Simulation summary

| Crystal | Symmetry | Case | Theory | Remark | ΔE_sub [eV] |
|---|---|---|---|---|---|
| Ba3ScHf2O9 | #164 | Sn substituting for Hf (Sn_Hf), site fraction 1/4 | r²SCAN+SOC | doubtful: it includes the strain energy of another functional's geometry | 5.73 |
| Ag2TlAlS4 | I-4 | Pb substituting for Ag (site 1 of 2), 1 in 8 | MACE-MPA-0 (machine-learned potential) | - | 0.06 |
| TlSe-type InGaTe2 | I4/mcm | Co substituting for In, 1 in 8 | DFT (PBEsol) | doubtful: the cell's symmetry or starting geometry may have kept it from a lower structure | 3.23 |
| sodium yttrium pyrophosphate | #4 | Ca substituting for Na (Ca_Na), site fraction 1/4 | DFT (r2SCAN) | doubtful: it includes the strain energy of another functional's geometry | 1.15 |
| Hf2Si | I4/mcm | Au substituting for Si, 1 in 8 | DFT (PBEsol) | - | 1.83 |
| Cd5HgS6 | P2 | Cl substituting for S (next to 4 Cd), 1 in 12 | PET-OMat-S (machine-learned potential) | - | -0.26 |
| orthorhombic perovskite zinc metagermanate | - | Pd substituting for Ge (Pd_Ge), site fraction 1/8 | DFT (PBEsol) | - | 4.02 |
| enargite-type copper selenophosphate | - | Co substituting for Cu (Co_Cu) (site 2 of 2), site fraction 1/12 | DFT (r2SCAN) | - | 0.41 |
| PdNiGa | #129 | Al substituting for Ga (Al_Ga), site fraction 1/8 | hybrid DFT (HSE06) | - | -0.46 |
| Sb2S2Se | #160 | As substituting for Se (As_Se), site fraction 1/7 | DFT (r2SCAN) | doubtful: it includes the strain energy of another functional's geometry | 0.88 |
| luzonite Cu3AsS4 | - | Mo substituting for As (Mo_As), site fraction 1/4 | SevenNet-0 (machine-learned potential) | - | -1.47 |
| Mg6LaSc | P4/mmm | Nb substituting for Sc, 1 in 4 | DFT (PBEsol) | - | 1.83 |
| HfPtSi | Pnma | Sc substituting for Hf, 1 in 8 | hybrid DFT (HSE06) | - | -0.15 |
| La6BiO12 | R-3 | F substituting for O (next to 1 Bi), 1 in 24 | hybrid DFT (HSE06) | - | -4.23 |
| ordered Hf0.5Ti2.5N2 | #2 | C substituting for N (C_N) (next to 1 Hf and 5 Ti), site fraction 1/12 | MACE-MPA-0 (machine-learned potential) | - | 1.77 |
| Ti2AlC MAX phase | - | Pb substituting for Ti (Pb_Ti), site fraction 1/16 | hybrid DFT (HSE06) | - | 5.31 |
| stannite copper zinc germanium sulfide | - | Nb substituting for Zn (Nb_Zn), site fraction 1/5 | DFT (PBEsol) | - | 1.23 |
| GeSi11 | #146 | Al substituting for Ge (Al_Ge), site fraction 1/4 | DFT (PBEsol) | doubtful | 0.75 |
| GaBAs2 | #156 | Cd substituting for Ga (Cd_Ga), site fraction 1/9 | hybrid DFT (HSE06) | doubtful | 1.48 |
| ordered Ca2NCl0.5I0.5 | #166 | C substituting for N (C_N), site fraction 1/8 | PBEsol+D3 | doubtful: it includes the strain energy of another functional's geometry | 4.66 |
| Ta3MoN4 | P2/m | C substituting for N (next to 1 Mo and 5 Ta), 1 in 16 | r²SCAN+SOC | doubtful: it includes the strain energy of another functional's geometry | 1.13 |
| Ag2CdGeS4 | Pna21 | Au substituting for Cd, 1 in 4 | DFT (r2SCAN) | - | 2.21 |
| Sr2Au2Bi | #127 | Pt substituting for Au (Pt_Au), site fraction 1/12 | DFT (r2SCAN) | - | -0.04 |
| CoAl4 | #139 | Si substituting for Al (Si_Al) (12-fold site), site fraction 1/36 | optB86b-vdW | doubtful: it includes the strain energy of another functional's geometry | 0.40 |
| LaZrGe | #139 | Ga substituting for Ge (Ga_Ge), site fraction 1/10 | PET-MAD-S 1.6 (machine-learned potential) | - | 0.92 |
| Ca2AuGa | #225 | Al substituting for Ga (Al_Ga), site fraction 1/8 | DFT (PBEsol) | - | 0.58 |
| Sr2CuO3 | Immm | Ir substituting for Sr, 1 in 10 | DFT (r2SCAN) | doubtful: the cells may differ in a second way, such as a distortion that only some of them made, so their differences needn't come from the stated change | 8.19 |
| wurtzite ZnSe | P63mc | Sn substituting for Se, 1 in 18 | r²SCAN+rVV10 | - | 4.09 |
| Au2GaSn2 | #36 | In substituting for Ga (In_Ga), site fraction 1/6 | BEEF-vdW | doubtful: it includes the strain energy of another functional's geometry | 0.13 |
| ZrTiTe4 | P2/m | Ni substituting for Ti, 1 in 4 | DFT-LDA | doubtful: it includes the strain energy of another functional's geometry | 2.56 |
| B11 TiAu | P4/nmm | Re substituting for Ti, 1 in 16 | DFT (r2SCAN) | - | 1.58 |
| FeGe2 | I4/mcm | Os substituting for Fe, 1 in 8 | hybrid DFT (HSE06) | doubtful | -0.79 |